orthorhombic DyAsTe (Pnma, orthorhombic) | r2SCAN+rVV10 | shear modulus G 50 GPa | elastic modulus (E) 123 GPa
perovskite CaZrS3 (Pnma, orthorhombic) | r2SCAN+rVV10 | shear modulus G 42 GPa | elastic modulus (E) 106 GPa
rhombohedral Bi15Sc16RuS48 (R3, rhombohedral) | r²SCAN | shear modulus G 27 GPa | elastic modulus (E) 71 GPa
Pt5Ga3 (Cmmm) | r²SCAN | shear modulus G 54 GPa | elastic modulus (E) 149 GPa
monoclinic Hf2FeSi2 (C2/m, monoclinic) | r2SCAN+rVV10 | shear modulus G 107 GPa | elastic modulus (E) 263 GPa
LiIrZn2 (Fm-3m) | r²SCAN | shear modulus G 46 GPa | elastic modulus (E) 123 GPa
cubic LuIr7 (Fm-3m, cubic) | r²SCAN | shear modulus G 191 GPa | elastic modulus (E) 475 GPa
orthorhombic CaBeO2 (P212121, orthorhombic) | r²SCAN | shear modulus G 62 GPa | elastic modulus (E) 163 GPa